When the Ag_Ca defect in BaCa2MgSi2O8 [P-3, No. 147] (on 1 of 6 sublattice sites) is calculated with mBJ, the total magnetization of the cell is 1 Bohr magnetons and the maximum spin magnetic moment on a single atom is 0.526 Bohr magnetons.
When the (11-20) surface of wurtzite CuH (thickness t = 8.5 Å) is calculated with HSE06 hybrid DFT, the CBM depth below vacuum is 3.5 eV.
When Ca3Mg4Y2 [P-3m1, No. 164] is calculated with PET-OMAD-S (machine-learned potential), the VRH shear modulus G is 15.34 GPa, the polycrystalline Young's modulus (Hill) is 39.21 GPa, the C11 is 61.03 GPa, the C12 is 18.42 GPa, the C13 is 11.38 GPa and the C33 is 61.42 GPa.
When MgNi5AsP [C2/c, No. 15] is calculated with HSE03, the D(E) averaged from about 0.4 eV below to about 0.4 eV above EF is 0.429 states/eV per atom.
When WMoS2Se2 [P2/m, No. 10] is calculated with vdW-DF2 (remark: doubtful: it includes the strain energy of another functional's geometry), the E_f is -0.5 eV/atom.
When the (001) surface of Rb2MoO2S2 [C2/c, No. 15] (thickness t = 4.2 Å) is calculated with HSE06 hybrid DFT, the average nearest-neighbor distance is 2.203 Å, the distance between the top and bottom atomic planes of the slab is 3.338 Å and the minimum interatomic distance is 1.739 Å.
We ran HSE06 hybrid DFT on Y2NiZn [Fm-3m] and found that its calculated energy band gap is 0.0 eV.
We ran DFT-LDA on Co2NiPtCu6 [Pm] and found that its net spin moment is 0.3 μB/atom.
When the (001) surface of HfCrAl4 [Pmma, No. 51] (thickness t = 6.6 Å) is calculated with HSE06 hybrid DFT, the D(E) averaged from about 0.2 eV below to about 0.2 eV above EF is 0.300 states/eV per atom and the maximum spin magnetic moment on a single atom is 3.642 Bohr magnetons.
When Ti2Pt3Cu3 [R32, No. 155] is calculated with DFT (PBEsol), the D(E) averaged from about 0.4 eV below to about 0.4 eV above EF is 0.402 states/eV per atom.
We ran DFT (PBEsol) on the V_Sb[0] defect in Cs4Cu2SbBi [Amm2, No. 38] (32-site supercell) and found that its total magnetization of the cell is 0.996 Bohr magnetons and its maximum spin magnetic moment on a single atom is 0.027 Bohr magnetons.
We ran SevenNet-l3i5 (machine-learned potential) on the S_Te[0] defect in Sc2TeS [R3m, No. 160] (28-atom supercell, elemental reference states) and found that its E_f is -0.8 eV.
When Sn2Se3Te [Pmn2_1, No. 31] is calculated with BEEF-vdW, the E_f is -0.3 eV/atom.
We ran DFT-LDA on Sr2CaPt7Al2 [R-3m] (remark: doubtful: it includes the strain energy of another functional's geometry) and found that its E_f is -1.0 eV/atom.
When the (101) surface of Sr3Ti2O6 [I4/mmm, No. 139] (thickness t = 3.8 Å) is calculated with DFT (PBEsol), the E_vac − EF is 2.6 eV.
We ran HISS on Mn6Co5Ni [Immm, No. 71] and found that its calculated energy band gap is 0.0 eV.